First-principles data

According to ωB97M-V/SMD//B3LYP-D4 with no outer waters, the aqueous conversion of [In(C2H6O7P2)(OH)(H2O)3] (octahedral, singlet, ligand bound by 2 phosphoryl O, protonated at alcohol O and phosphoryl O ×2) to [In(C2H5O7P2)(H2O)4] (pentagonal bipyramidal, singlet, ligand bound by 3 phosphoryl O, protonated at alcohol O and phosphoryl O) (balanced by liquid water; ligand, in any protonation state: 1-hydroxyethane-1,1-diphosphonate) (remark: not checked against measurements) has a standard Gibbs energy change at 25 °C of 16.4 kJ/mol.
At the ωB97M-V/SMD//B3LYP-D4 with 12 explicit outer waters and a learned potential's vibrations level, the aqueous conversion of [PbCl(OH)(H2O)2] (seesaw, singlet) to [PbCl(OH)(H2O)3] (square pyramidal, singlet) (balanced by liquid water) (remark: not checked against measurements; unsure by about 10 kJ/mol) shows a standard Gibbs energy change at 25 °C of 10.0 kJ/mol.
According to ωB97M-V/SMD//B3LYP-D4 with no outer waters, the aqueous conversion of [TiO(SO4)(H2O)4] (distorted octahedral, singlet, ligand bound by 1 sulfuryl O) to [Ti(SO4)(OH)2(H2O)2] (octahedral, singlet, ligand bound by 2 sulfuryl O) (balanced by liquid water; ligand, in any protonation state: sulfate) (remark: not checked against measurements) has a standard Gibbs energy change at 25 °C of -3.6 kJ/mol.
According to LC-ωPBE-D3(BJ)/SMD//B3LYP-D4 with no outer waters, the aqueous conversion of [Mn(SO4)(H2O)5] (octahedral, sextet, ligand bound by 1 sulfuryl O) to [Mn(SO4)(H2O)4] (trigonal bipyramidal, sextet, ligand bound by 1 sulfuryl O) (balanced by liquid water; ligand, in any protonation state: sulfate) (remark: not checked against measurements) has a standard Gibbs energy change at 25 °C of 11.9 kJ/mol.